DFT results

## monoclinic hafnium(IV) oxide (space group P2_1/c, No. 14), Rh-on-Hf substitution (Rh_Hf), net magnetization 1 μB (q = -2), 0 μB (q = -3), metastable geometry for q = -2
HSE06 + one-dimensional multiphonon theory results
remark: depends on where the coupling is taken; such values missed their lab check badly, and real capture can be far faster
direct multiphonon-emission cross section for conduction-band electron capture at 300 K, q = -2: 4.1e-23 cm²
direct multiphonon-emission cross section for conduction-band electron capture at 150 K, q = -2: 1.5e-24 cm²
direct multiphonon-emission cross section for conduction-band electron capture at 450 K, q = -2: 2.4e-22 cm²
nonradiative electron capture coefficient at 300 K, direct multiphonon emission, for a center initially in charge state -2: 3.8e-16 cm³/s
Ea of the electron capture cross section around 300 K, defect initially in charge state -2: 0.12 eV

## β-Si3N4 (space group P63/m), C on Si's site next to interstitial H, net spin 0 μB at charge +1 and 1 μB at charge 0
HISS + one-dimensional multiphonon theory with HSE06 coupling results
remark: one charge is never the lowest (negative U); one vibration describes it poorly; other routes probably dominate; such values missed their lab check badly, and real capture can be far faster
direct multiphonon-emission cross section for conduction-band electron capture at 300 K, q = +1: 3e-23 cm²

## diamond cubic elemental silicon, Ga–C defect pair (Ga_Si–C_i), net magnetization 1 μB (q = 0), 0 μB (q = -1), metastable geometry for q = -1
DD-r2SCAN + one-dimensional multiphonon theory with HSE06 coupling results
remark: such values missed their lab check badly, and real capture can be far faster
direct multiphonon-emission cross section for conduction-band electron capture at 300 K, q = 0: 7.1e-15 cm²

## zinc blende SiGe, Y-on-Si substitution (Y_Si), ordered-alloy cell, N↑ − N↓ equivalent to 1 μB with defect charge 0 and 0 μB with defect charge -1
HSE06 + one-dimensional multiphonon theory results
remark: from an extrapolated curve; near or past the s-wave limit, so it only shows fast capture; such values missed their lab check badly, and real capture can be far faster
direct multiphonon hole capture cross-section at 300 K, charge state -1: 3.1e-14 cm²
direct multiphonon hole capture cross-section at 150 K, charge state -1: 2.5e-14 cm²
direct multiphonon hole capture cross-section at 450 K, charge state -1: 2.8e-14 cm²
direct multiphonon rate coefficient for hole capture at T = 300 K into the defect with initial charge q = -1: 5.4e-07 cm³/s
Ea(σp) near 300 K, q = -1 before capture: 0.00 eV

## α-Al2O3 (space group R-3c), P on O's site, net spin 1 μB at charge +2 and 0 μB at charge +1, in a metastable form at charge +1
HSE06 + one-dimensional multiphonon theory results
remark: one charge is never the lowest (negative U); from an extrapolated curve; depends on where the coupling is taken; such values missed their lab check badly, and real capture can be far faster
direct multiphonon hole capture cross-section at 300 K, charge state +1: 3e-22 cm²
direct multiphonon hole capture cross-section at 150 K, charge state +1: 1.9e-23 cm²
direct multiphonon hole capture cross-section at 450 K, charge state +1: 1.9e-21 cm²
direct multiphonon rate coefficient for hole capture at T = 300 K into the defect with initial charge q = +1: 2.4e-15 cm³/s
Ea(σp) near 300 K, q = +1 before capture: 0.11 eV

## alpha-quartz silicon(IV) oxide (space group P3_221, No. 154), Hf–H defect pair (Hf_Si–H_i), net magnetization 1 μB (q = 0), 0 μB (q = -1), metastable geometry for q = 0
HISS + one-dimensional multiphonon theory with HSE06 coupling results
remark: one charge is never the lowest (negative U); one vibration describes it poorly; near or past the s-wave limit, so it only shows fast capture; depends on where the coupling is taken; such values missed their lab check badly, and real capture can be far faster
direct multiphonon-emission cross section for conduction-band electron capture at 300 K, q = 0: 3.5e-15 cm²

## α-gallium mononitride, Rh-on-Ga substitution (Rh_Ga), M_tot = 2 μ_B at q = 0, M_tot = 3 μ_B at q = -1
DD-r2SCAN + one-dimensional multiphonon theory with HSE06 coupling results
remark: from an extrapolated curve; other routes probably dominate; depends on where the coupling is taken; such values missed their lab check badly, and real capture can be far faster
direct multiphonon hole capture cross-section at 300 K, charge state -1: 4.1e-22 cm²

## InGaZnO4 (space group P2/m), interstitial H next to interstitial O, with its cations ordered, net spin 1 μB at charge 0 and 0 μB at charge -1
HISS + one-dimensional multiphonon theory with HSE06 coupling results
remark: one charge is never the lowest (negative U); the carrier changes its orbital on the way; one vibration describes it poorly; such values missed their lab check badly, and real capture can be far faster
direct multiphonon-emission cross section for conduction-band electron capture at 300 K, q = 0: 1.5e-15 cm²

## 4H-SiC (space group P63mc), S on C's site, on the hexagonal site of C, net spin 0 μB at charge +2 and 1 μB at charge +1
r2SCAN + one-dimensional multiphonon theory with HSE06 coupling results
remark: from an extrapolated curve; near or past the s-wave limit, so it only shows fast capture; such values missed their lab check badly, and real capture can be far faster
direct multiphonon-emission cross section for conduction-band electron capture at 300 K, q = +2: 7e-13 cm²

## CuAu-I ordered InGaAs2 (space group P-4m2, No. 115), Ir-on-Ga substitution (Ir_Ga), M_tot = 1 μ_B at q = +1, M_tot = 2 μ_B at q = 0
DD-r2SCAN + one-dimensional multiphonon theory with HSE06 coupling results
remark: the spin is unsure; other routes probably dominate; such values missed their lab check badly, and real capture can be far faster
direct multiphonon-emission cross section for conduction-band electron capture at 300 K, q = +1: 2.3e-21 cm²

## beta-gallium sesquioxide, C interstitial (C_i), M_tot = 0 μ_B at q = +2, M_tot = 1 μ_B at q = +1
HISS + one-dimensional multiphonon theory with HSE06 coupling results
remark: one charge is never the lowest (negative U); from an extrapolated curve; other routes probably dominate; such values missed their lab check badly, and real capture can be far faster
direct multiphonon-emission cross section for conduction-band electron capture at 300 K, q = +2: 4.6e-15 cm²

## wurtzite AlN (space group P63mc), Be on Al's site next to a vacancy of Al, net spin 2 μB at charge +2 and 1 μB at charge +1
DD-r2SCAN + one-dimensional multiphonon theory with HSE06 coupling results
remark: the same atoms are lower as another defect; such values missed their lab check badly, and real capture can be far faster
direct multiphonon hole capture cross-section at 300 K, charge state +1: 7.1e-19 cm²